{"compound": "rock-salt titanium nitride", "space_group": "Fm3̄m, no. 225", "system": "ε_biax = -3% in the (001) plane", "method": "PET-OMAD-S (machine-learned potential)", "E_strained − E_unstrained [meV per atom]": 37.89, "mean biaxial stress (tension positive) [GPa]": -23.32}
{"compound": "ZnCo₂S₄", "space_group": "Fd3̄m, no. 227", "system": "uniaxial [001] strain of +3%, laterally clamped", "method": "PET-MAD-S 1.6+D3(BJ) (machine-learned potential)", "E_strained − E_unstrained [meV per atom]": 7.445, "uniaxial stress (tension positive) [GPa]": 5.098}
{"compound": "14H-silicon carbide", "system": "ε_biax = +1.5% in the (101̄0) plane", "method": "CHGNet 0.3.0 (machine-learned potential)", "E_strained − E_unstrained [meV per atom]": 4.101, "mean biaxial stress (tension positive) [GPa]": 4.502}
{"compound": "tetragonal potassium hexachlorostannate", "system": "ε_biax = +1.2% in the (001) plane", "method": "PET-OMAD-S (machine-learned potential)", "E_strained − E_unstrained [meV per atom]": 0.399, "mean biaxial stress (tension positive) [GPa]": 0.187}
{"compound": "GeSi₉", "space_group": "I4̄, no. 82", "system": "ε_biax = -0.8% in the (001) plane", "method": "GFN1-xTB (tight binding)", "E_strained − E_unstrained [meV per atom]": 1.133, "mean biaxial stress (tension positive) [GPa]": -1.049}
{"compound": "SrCaAl₄Si₄", "space_group": "P2/m, no. 10", "system": "ε_biax = -2% in the (001) plane", "method": "DFT-PBE", "E_strained − E_unstrained [meV per atom]": 8.666, "mean biaxial stress (tension positive) [GPa]": -3.293}
{"compound": "ScInN₂", "space_group": "C2/m, no. 12", "system": "+2.25% [001]/[010] shear strain", "method": "DFT-PBEsol", "E_strained − E_unstrained [meV per atom]": 2.145, "shear stress τ [GPa]": 2.578}
{"compound": "Fe2Co2Pd", "space_group": "I4mm", "system": "+1.5% biaxial strain in the (100) plane", "method": "PET-OMat-S (machine-learned potential)", "E_strained − E_unstrained [meV per atom]": 3.402, "mean biaxial stress (tension positive) [GPa]": 3.000}
{"compound": "WMoS₃Se", "space_group": "P3m1, no. 156", "system": "ε_biax = +1.6% in the (0001) plane", "method": "GFN1-xTB (tight binding)", "E_strained − E_unstrained [meV per atom]": 5.532, "mean biaxial stress (tension positive) [GPa]": 3.031}
{"compound": "CoAuAl3", "space_group": "P3m1", "system": "+1% uniaxial strain along [0001]", "method": "EAM (force field)", "E_strained − E_unstrained [meV per atom]": 0.417, "uniaxial stress (tension positive) [GPa]": 0.750}
{"compound": "BiSbTe3", "space_group": "R3m", "system": "-2.25% biaxial strain in the (0001) plane", "method": "vdW-DF-C09", "E_strained − E_unstrained [meV per atom]": 7.039, "mean biaxial stress (tension positive) [GPa]": -1.571}
{"compound": "orthorhombic dicobalt phosphide", "system": "ε_biax = +1.2% in the (100) plane", "method": "DFT-PBEsol", "E_strained − E_unstrained [meV per atom]": 2.999, "mean biaxial stress (tension positive) [GPa]": 3.903}